aminated m-HfO2(001) (3.8 μ-NH2 and 3.8 μ-OH per nm²), reaction N-H* + HfCl4 → N-HfCl3* + HCl at a full inhibitor layer of aniline (bound by aniline + NH2* → C6H6N* + NH3; 3.8 per nm²), less one molecule per cell,, A = 1.06 nm² per cell / rev-vdW-DF2//r2SCAN+rVV10 (remark: not checked against measurements; the slab has a lower form) / transition-state energy referenced to the reactants at infinite separation -0.12 eV / reaction barrier from the adsorbed state 1.36 eV / change in transition-state energy on inhibition, inhibited minus uninhibited, most favourable site on each surface 0.38 eV / adsorbed-product state energy with respect to the isolated reactants -0.55 eV / overall reaction energy, separated reactants to separated products -0.27 eV